DFT results

| crystal | system | functional | remark | ΔE_r averaged over coverage from 0 to this value [eV] |
|---|---|---|---|---|
| RuAl(110) surface carrying 4.0 adsorbed chlorine atoms per nm², with no adsorbates beforehand | reaction Cl(g) → Cl(surface), lateral cell area of 1.00 nm² | r2SCAN+rVV10 | this method missed its lab check; r2SCAN+rVV10's magnetism here may be an artefact | -3.87 |